Simulation summary

TiGeO4 (Cmmm); r2SCAN meta-GGA; crystal density 5.17 g/cm³; formation energy with respect to competing phases 15 meV per atom; cohesive energy 5.88 eV/atom
Ga3SiCN3 (P3m1); r2SCAN+rVV10; crystal density 5.50 g/cm³; formation energy with respect to competing phases 65 meV per atom; cohesive energy 5.12 eV/atom
HgIn2O4 (Fd-3m); r2SCAN meta-GGA; crystal density 8.21 g/cm³; formation energy with respect to competing phases 23 meV per atom; cohesive energy 3.77 eV/atom
(C6H13N2)(H2AsO4)·H2O (P-1); r2SCAN+rVV10; crystal density 1.82 g/cm³; formation energy with respect to competing phases 143 meV per atom; cohesive energy 4.12 eV/atom
cubic ZrO2, NSP calculation; r2SCAN meta-GGA; crystal density 6.21 g/cm³; cohesive energy 7.46 eV/atom; vs experiment: ZrO2 (cubic, Fm-3m): density = 5.9 g/cm³ (stabilised with CaO); ZrO2 (monoclinic, P21/c): cohesive energy = 7.562 eV per atom (0 K)
Co8Ga (I4/mmm); r2SCAN meta-GGA; crystal density 8.99 g/cm³; formation energy with respect to competing phases 23 meV per atom; cohesive energy 4.54 eV/atom; total density of states (TDOS) at E_F 0.59 per eV per atom
Fe3Zn4 (I4/mmm); r2SCAN meta-GGA; crystal density 7.81 g/cm³; formation energy with respect to competing phases 61 meV per atom; cohesive energy 2.80 eV/atom; total density of states (TDOS) at E_F 0.49 per eV per atom
Na2SO3 (P-3); r2SCAN+rVV10; crystal density 2.74 g/cm³; formation energy with respect to competing phases 64 meV per atom; cohesive energy 4.17 eV/atom; vs experiment: density = 2.633 g/cm³ (given as specific gravity), cohesive energy = 2364 kJ/mol, or 4.0835 eV per atom (enthalpy of atomisation at 298 K)
TbNiAl (P-62m); r2SCAN meta-GGA; crystal density 7.53 g/cm³; formation energy with respect to competing phases 6 meV per atom; total density of states (TDOS) at E_F 0.76 per eV per atom
ZrNbO4F (P2221); r2SCAN+rVV10; crystal density 4.79 g/cm³; formation energy with respect to competing phases 48 meV per atom; cohesive energy 6.92 eV/atom
ordered Ge0.5Si0.5O2 (P3121); r2SCAN meta-GGA; crystal density 3.50 g/cm³; formation energy with respect to competing phases 41 meV per atom; cohesive energy 5.70 eV/atom
Ca2Ir3O8 (C2/m); r2SCAN meta-GGA; crystal density 7.71 g/cm³; formation energy with respect to competing phases 55 meV per atom; cohesive energy 5.34 eV/atom
CaLa3Te4 (Cmmm); DFT-LDA; crystal density 6.40 g/cm³; formation energy with respect to competing phases 21 meV per atom; total density of states (TDOS) at E_F 0.55 per eV per atom
Ti16Ge8Si24C (P1), NSP calculation; r2SCAN meta-GGA; crystal density 4.86 g/cm³; cohesive energy 5.02 eV/atom; total density of states (TDOS) at E_F 0.311 per eV per atom
RbCdGe (P21/c); r2SCAN meta-GGA; crystal density 4.94 g/cm³; formation energy with respect to competing phases 127 meV per atom; cohesive energy 1.98 eV/atom; total density of states (TDOS) at E_F 0.06 per eV per atom
ScZr4N5 (Immm); r2SCAN meta-GGA; crystal density 6.69 g/cm³; formation energy with respect to competing phases 9 meV per atom; cohesive energy 7.08 eV/atom; total density of states (TDOS) at E_F 0.30 per eV per atom
Tl3GeTe3 (P-1); r2SCAN+rVV10; crystal density 7.45 g/cm³; formation energy with respect to competing phases -15 meV per atom; cohesive energy 2.93 eV/atom; vs experiment: density = 7.68 g/cm³ (triclinic, X-ray density)
Cu2ZnSiSe2S2 (Pc); r2SCAN meta-GGA; crystal density 4.71 g/cm³; formation energy with respect to competing phases -1 meV per atom; cohesive energy 3.70 eV/atom
NaGeSbO5 (C2/c); r2SCAN+rVV10; crystal density 5.05 g/cm³; formation energy with respect to competing phases -1 meV per atom; cohesive energy 4.62 eV/atom
K2Co3V2O8(OH)2 (C2/m); r2SCAN+U; crystal density 3.76 g/cm³; formation energy with respect to competing phases -19 meV per atom
RbAlI3 (P21/c); r2SCAN+rVV10; crystal density 3.83 g/cm³; formation energy with respect to competing phases 13 meV per atom; cohesive energy 2.91 eV/atom
CdGeN2 (Pmc21); r2SCAN meta-GGA; crystal density 6.75 g/cm³; formation energy with respect to competing phases 55 meV per atom; cohesive energy 3.68 eV/atom
AgHg2BS4 (I-42m); r2SCAN meta-GGA; crystal density 6.44 g/cm³; formation energy with respect to competing phases 38 meV per atom; cohesive energy 2.99 eV/atom
In8Se12S3 (C2/c); r2SCAN+rVV10; crystal density 5.20 g/cm³; formation energy with respect to competing phases 31 meV per atom; cohesive energy 3.31 eV/atom
La5Pb2As (Pbam); r2SCAN+rVV10; crystal density 7.35 g/cm³; formation energy with respect to competing phases 6 meV per atom; cohesive energy 4.76 eV/atom; total density of states (TDOS) at E_F 0.76 per eV per atom
ZnGe15Si16S48 (P1); r2SCAN+D4; crystal density 2.79 g/cm³; formation energy with respect to competing phases 33 meV per atom
Cs8FeAu8I16Br7 (P1); r2SCAN+rVV10; crystal density 5.72 g/cm³; formation energy with respect to competing phases 84 meV per atom; cohesive energy 2.72 eV/atom; total density of states (TDOS) at E_F 0.12 per eV per atom
Zr2InN (R-3m); r2SCAN meta-GGA; crystal density 7.39 g/cm³; formation energy with respect to competing phases 37 meV per atom; cohesive energy 5.83 eV/atom; total density of states (TDOS) at E_F 0.42 per eV per atom; vs experiment: Zr2InN (P63/mmc): density = 7.53 g/cm³ (theoretical density from lattice parameters)
AlAsO3 (R-3); rev-vdW-DF2; crystal density 3.92 g/cm³; formation energy with respect to competing phases 6 meV per atom
Tl6WO12 (R-3); r2SCAN+rVV10; crystal density 10.40 g/cm³; formation energy with respect to competing phases -14 meV per atom; cohesive energy 4.16 eV/atom
DyMg3 (Fm-3m); r2SCAN meta-GGA; crystal density 4.04 g/cm³; formation energy with respect to competing phases -19 meV per atom; total density of states (TDOS) at E_F 0.46 per eV per atom
AgCuCdSiSe4 (Pc); r2SCAN+rVV10; crystal density 5.52 g/cm³; formation energy with respect to competing phases 12 meV per atom; cohesive energy 3.47 eV/atom